DFT results

With DFT (PBEsol), we obtain for Al2InP2As (space group P3m1, #156) a directionally averaged hole effective mass (harmonic mean) of 0.222 m₀, a shear modulus (VRH average) of 37.65 GPa, an aggregate Young's modulus Y (VRH) of 96.62 GPa, an elastic stiffness coefficient c11 of 130.8 GPa and an elastic stiffness coefficient c12 of 48.30 GPa.

Calculations on SiS2 (space group P3_221, #154) with DFT-LDA (remark: doubtful) yield a directionally averaged hole effective mass (harmonic mean) of 2.374 m₀.

With r2SCAN meta-GGA, we obtain for Ca4S3O (space group Pm-3m, #221) a directionally averaged hole effective mass (harmonic mean) of 0.792 m₀.

Calculations on AlScNAs (space group P3m1, #156) with DFT (PBEsol) yield a directionally averaged hole effective mass (harmonic mean) of 0.300 m₀.

Calculations on rhombohedral NbKO3 (space group R3m, #160) (-2.25% biaxial strain parallel to (0001), zero out-of-plane strain) with LAK (remark: doubtful) yield a directionally averaged hole effective mass (harmonic mean) of 1.508 m₀.

With optB88-vdW, we obtain for B3 AlSb (+2.25% strain along the [111] axis, no transverse cell relaxation) a directionally averaged hole effective mass (harmonic mean) of 0.151 m₀, an energy relative to the unstrained structure of 4.549 meV per atom and a uniaxial stress (tension positive) of 2.138 GPa. In experiments on unstrained AlSb (F-43m), the hole mass is 0.4 m_e (mean value).

With DFT-LDA, we obtain for InNaO2 (space group R-3m, #166) (remark: doubtful) a directionally averaged hole effective mass (harmonic mean) of 1.310 m₀.

With DFT (PBE), we obtain for delta-HAlO2 (space group Pmn2_1, #31) (remark: doubtful) a directionally averaged hole effective mass (harmonic mean) of 1.142 m₀.

Calculations on half-Heusler NiTiGe (at a pressure of 3 GPa) with DFT (PBEsol) yield a directionally averaged hole effective mass (harmonic mean) of 0.879 m₀.

With r2SCAN meta-GGA, we obtain for Al2BP3 (space group I-4m2, #119) (uniaxial strain ∥ [100]: -0.5%) a directionally averaged hole effective mass (harmonic mean) of 0.345 m₀.

With DFT (PBEsol), we obtain for CuAu-ordered Ga0.5Al0.5N a directionally averaged hole effective mass (harmonic mean) of 0.511 m₀, a shear modulus (VRH average) of 111.4 GPa, an aggregate Young's modulus Y (VRH) of 280.7 GPa, an elastic stiffness coefficient c11 of 382.1 GPa and an elastic stiffness coefficient c12 of 51.34 GPa.

With GFN1-xTB (tight binding), we obtain for wurtzite BAs a directionally averaged hole effective mass (harmonic mean) of 0.263 m₀.

Calculations on NaPCO (space group R3m) with r2SCAN meta-GGA yield a directionally averaged hole effective mass (harmonic mean) of 1.238 m₀.

With r2SCAN meta-GGA, we obtain for wurtzite BP (space group P63mc) (at 4 GPa) a directionally averaged hole effective mass (harmonic mean) of 0.344 m₀.

With WC, we obtain for TiSiC2 (space group P3m1) a directionally averaged hole effective mass (harmonic mean) of 0.350 m₀.

Calculations on ordered In0.5Al0.5N (space group R3m, #160) (under biaxial strain of +1.5% in the (0001) plane) with DFT (PBEsol) yield a directionally averaged hole effective mass (harmonic mean) of 0.325 m₀, a shear modulus (VRH average) of 74.34 GPa, an aggregate Young's modulus Y (VRH) of 191.0 GPa, an elastic stiffness coefficient c11 of 258.9 GPa and an elastic stiffness coefficient c12 of 87.83 GPa.

Calculations on ordered NbFeSb0.75As0.25 (space group P-43m, #215) with revTPSS yield a directionally averaged hole effective mass (harmonic mean) of 1.110 m₀ and a ΔE_mix vs. F-43m NbFeSb and F-43m NbFeAs of 23.22 meV per atom.

Calculations on Hf3SnO8 (space group Immm) with DFT (PBEsol) yield a directionally averaged hole effective mass (harmonic mean) of 1.830 m₀, a shear modulus (VRH average) of 100.9 GPa, an aggregate Young's modulus Y (VRH) of 262.3 GPa, a highest Γ-point phonon frequency of the simulation cell of 785.0 cm^-1, a ΔE_mix vs. P42/mnm SnO2 and P42/mnm HfO2 of 16.10 meV per atom and a Poisson's ratio νH in the Hill approximation of 0.300.

With DFT (PBEsol), we obtain for GaB2N2P (space group I-4m2, #119) a directionally averaged hole effective mass (harmonic mean) of 0.331 m₀, a shear modulus (VRH average) of 163.9 GPa, an aggregate Young's modulus Y (VRH) of 391.5 GPa, an elastic stiffness coefficient c11 of 447.1 GPa and an elastic stiffness coefficient c12 of 38.46 GPa.

With AM05, we obtain for ZnKP (space group P-6m2, #187) (same cell size and shape as KZnAs) a directionally averaged hole effective mass (harmonic mean) of 0.207 m₀.

With r²SCAN+rVV10, we obtain for 2H-SnS2 (space group P-3m1, #164) (+1.5% biaxial strain parallel to (0001), zero out-of-plane strain) (remark: doubtful) a directionally averaged hole effective mass (harmonic mean) of 0.581 m₀.

With PBE+D4, we obtain for diamond (C) (uniaxial strain ∥ [001]: +0.8%) a directionally averaged hole effective mass (harmonic mean) of 0.343 m₀, an energy relative to the unstrained structure of 1.181 meV per atom and a uniaxial stress (tension positive) of 8.327 GPa. Experiment gives C (diamond, Fd-3m) a hole mass of 1.1 m_e (single crystal, 1e+16 carriers per cm³, 300 K, type IIb, p-type, optical).

Calculations on rock-salt CaSe (space group Fm-3m) (at 3 GPa) with WC+SOC yield a directionally averaged hole effective mass (harmonic mean) of 0.352 m₀.

With r2SCAN meta-GGA, we obtain for rock-salt PbSe (under biaxial strain of +1.5% in the (001) plane) a directionally averaged hole effective mass (harmonic mean) of 0.141 m₀, an energy relative to the unstrained structure of 5.163 meV per atom and an avg. in-plane stress (+ = tension) of 1.892 GPa. Experimentally, unstrained PbSe (Fm-3m) has a hole mass of 0.34 m_e (weighted average).

Calculations on α-B (space group R-3m) (-2% biaxial strain in the (0001) plane) with DFT (PBEsol) yield a directionally averaged hole effective mass (harmonic mean) of 0.257 m₀, an energy relative to the unstrained structure of 12.30 meV per atom and an avg. in-plane stress (+ = tension) of -12.83 GPa. Measurements on unstrained B (β-rhombohedral, R-3m) find a hole mass of 1.8 m_e.

With DFT (PBEsol), we obtain for B2AsSb (space group P-4m2, #115) a directionally averaged hole effective mass (harmonic mean) of 0.218 m₀, a shear modulus (VRH average) of 102.9 GPa, an aggregate Young's modulus Y (VRH) of 239.9 GPa, an elastic stiffness coefficient c11 of 268.2 GPa and an elastic stiffness coefficient c12 of 22.13 GPa.

With DFT (PBEsol), we obtain for AlIn2PSb2 (space group I-4m2, #119) (remark: doubtful: the gap is so narrow that the bands may be inverted) a directionally averaged hole effective mass (harmonic mean) of 0.056 m₀.

With r2SCAN meta-GGA, we obtain for ordered Ba0.25Sr0.75S (space group Pm-3m, #221) a directionally averaged hole effective mass (harmonic mean) of 0.582 m₀, a shear modulus (VRH average) of 32.26 GPa, an aggregate Young's modulus Y (VRH) of 79.77 GPa, a highest Γ-point phonon frequency of the simulation cell of 234.0 cm^-1, a ΔE_mix vs. Fm-3m BaS and Fm-3m SrS of 31.01 meV per atom and a Poisson's ratio νH in the Hill approximation of 0.236.

Calculations on antifluorite Na2Te (at a pressure of 6 GPa) with AM05 (remark: doubtful) yield a directionally averaged hole effective mass (harmonic mean) of 0.620 m₀.

With DFT-LDA, we obtain for Mg2BaSb2 (space group P-3m1, #164) (same cell size and shape as BaMg2Bi2) a directionally averaged hole effective mass (harmonic mean) of 0.213 m₀.

Calculations on NaNCO (space group R3m, #160) (under biaxial strain of +0.75% in the (0001) plane) with r2SCAN meta-GGA yield a directionally averaged hole effective mass (harmonic mean) of 2.358 m₀, an energy relative to the unstrained structure of 0.092 meV per atom and an avg. in-plane stress (+ = tension) of 0.350 GPa.

With GLLB-SC, we obtain for rock-salt SrS (space group Fm-3m, #225) (under +1.5% shear between [001] and [110]) a directionally averaged hole effective mass (harmonic mean) of 0.643 m₀.